Computed values

We ran DFT (LDA) on CuIn3Sb2S2 (P-4m2) and found that its density of states within about 0.2 eV of the Fermi energy is 0.162 states/eV per atom, its GH is 19.34 GPa, its isotropic Young's modulus in the Voigt–Reuss–Hill (VRH) scheme is 52.24 GPa, its c11 is 97.76 GPa, its c12 is 39.08 GPa and its c13 is 49.78 GPa.
When magnesium zirconium nitride (MgZr₃N) (Pm3̄m, cubic) is calculated with MS-PBEl, the density of states within about 0.2 eV of the Fermi energy is 0.459 states/eV per atom.
We ran r2SCAN+rVV10 on NbRhCoZn (I-4m2) (at 20 GPa) and found that its density of states within about 0.2 eV of the Fermi energy is 0.368 states/eV per atom and its avg. Fermi velocity vF is 5.227 10⁵ m/s.
We ran DFT-PBEsol on Ti3V (Cmcm) and found that its density of states within about 0.2 eV of the Fermi energy is 1.233 states/eV per atom.
We ran DFT-PBEsol on the Fe-Rh-In compound FeRh₂In (P4/mmm, tetragonal) and found that its density of states within about 0.2 eV of the Fermi energy is 0.840 states/eV per atom, its avg. Fermi velocity vF is 2.269 10⁵ m/s, its degree of spin polarisation around EF is -70.34 %, its GH is 43.53 GPa, its isotropic Young's modulus in the Voigt–Reuss–Hill (VRH) scheme is 121.6 GPa and its c11 is 214.9 GPa.
We ran SCAN on barium nickel copper silicide (BaNiCuSi) (P6̄m2, hexagonal) and found that its density of states within about 0.2 eV of the Fermi energy is 0.519 states/eV per atom.
When Ta2PtPd (Cmmm) is calculated with optB88-vdW, the density of states within about 0.2 eV of the Fermi energy is 0.670 states/eV per atom and the avg. Fermi velocity vF is 5.348 10⁵ m/s.
When W₂B (tungsten hemiboride) (I4/mcm, tetragonal) ((110) plane strained biaxially by -1.5%) is calculated with DFT-HSE06, the density of states within about 0.2 eV of the Fermi energy is 0.423 states/eV per atom.
We ran DFT-HSE06 on the Nb-Zr-Ga compound NbZr₃Ga₂ (Fmm2, orthorhombic) (remark: doubtful: the average over energy may be far from the value at the Fermi level itself, and can even change the other way) and found that its density of states within about 0.2 eV of the Fermi energy is 0.606 states/eV per atom.
We ran DFT-HSE06 on the Ca-Y-Ir-Ga compound CaYIr₂Ga (Imm2, orthorhombic) and found that its density of states within about 0.2 eV of the Fermi energy is 0.425 states/eV per atom, its GH is 45.53 GPa, its isotropic Young's modulus in the Voigt–Reuss–Hill (VRH) scheme is 120.6 GPa, its νH is 0.325, its aggregate compressional wave velocity VP is 4.271 km/s and its speed of sound (shear waves, polycrystal) is 2.176 km/s.
When zinc scandium sulfide (Zn₃ScS₄) (Cmmm, orthorhombic) (at the lattice parameters of Mg₃ScS₄) is calculated with DFT-PBEsol, the density of states within about 0.2 eV of the Fermi energy is 0.371 states/eV per atom.
When Ti2TaVGe2 (P-4m2) (on the lattice of Ti2ZrVGe2) is calculated with DFT-PBEsol, the density of states within about 0.2 eV of the Fermi energy is 0.577 states/eV per atom.
When Ti2Ge (I4/mmm) is calculated with DFT-PBEsol, the density of states within about 0.2 eV of the Fermi energy is 0.682 states/eV per atom, the avg. Fermi velocity vF is 2.263 10⁵ m/s, the Drude plasma energy ħω_p averaged over directions is 2.577 eV, the ωp (basal plane) is 2.208 eV, the unscreened plasma frequency along c is 3.189 eV and the ⟨ρλ⟩ (orientational average) is 21.71 10⁻¹⁶ Ω m².
We ran MS-PBEl on the Hf-Ti-Mn-Ir compound HfTiMnIr (P4mm, tetragonal) and found that its density of states within about 0.2 eV of the Fermi energy is 0.204 states/eV per atom and its avg. Fermi velocity vF is 3.908 10⁵ m/s.
We ran PBEsol+SOC on hafnium zirconium titanium nitride (Hf₂ZrTiN₄) (Pmmm, orthorhombic) and found that its density of states within about 0.2 eV of the Fermi energy is 0.360 states/eV per atom.
We ran DFT-PBEsol on MoCu2Al (P2/m) (on the lattice of TiCu2Al) and found that its density of states within about 0.2 eV of the Fermi energy is 0.504 states/eV per atom, its Drude plasma energy ħω_p averaged over directions is 4.548 eV and its ⟨ρλ⟩ (orientational average) is 12.16 10⁻¹⁶ Ω m².